Calculated properties

We ran BEEF-vdW on the (110) Sc$_{2}$NiAg surface [P4/mmm, #123] (4.5 Å thick film) (remark: doubtful: it includes the strain energy of another functional's geometry) and found that its E$_{surf}$ is 1.15 J/m².

We ran HISS on Cu2AgSn3Sb3 [R3] (remark: doubtful: it includes the strain energy of another functional's geometry) and found that its alloy formation enthalpy from the P3m1 parent compounds CuSnSb and AgSnSb is 17.7 meV/atom.

When YScTaNbO$_{8}$ [P2, #3] is calculated with MACE-MPA-0 (machine-learned potential), the polycrystalline shear modulus in the Voigt-Reuss-Hill approximation is 49.33 GPa, the Young's modulus E in the Hill approximation is 132.1 GPa, the max. Γ phonon freq. (computed cell) is 779.1 cm⁻¹, the VRH Poisson's ratio is 0.339, the longitudinal sound velocity v$_{l}$ (polycrystalline) is 5.878 km/s and the transverse acoustic velocity v$_{T}$ in polycrystalline form is 2.900 km/s.

When Se substituting for As in Ga6N2P3As [P3m1] (1 in 4) is calculated with BEEF-vdW (remark: doubtful: the moment doesn't fit the electron count, so bands are partly filled on this k-mesh), the M$_{tot}$ per cell is 0.555 Bohr magnetons and the highest spin magnetic moment among all atomic sites is 0.038 Bohr magnetons.